Q: What does LAK on r2SCAN geometries give for an H atom (of a hydroxyl; nearest O at 1.048 and 1.47 Å; its O has In at 2.17 Å (which has 6 O), In at 2.19 Å (3 O)) at interstitial H (charge -1; as a hydroxyl; nearest metals Ga at 2.2 Å, In at 2.6 Å, In at 2.6 Å, Zn at 2.9 Å and In at 3.4 Å) in amorphous InGaZnO4 (cooled at 270 K/ps) (remark: such values missed their lab check, which had only other elements; a learned potential made the glass; it may ionize in a larger cell; metals trap two of the electrons, and in HSE06 such forms are almost never as stable as charge +1)?
A: The quadrupole coupling C_Q of ²H is 0.100 MHz and the field-gradient asymmetry η is 0.26.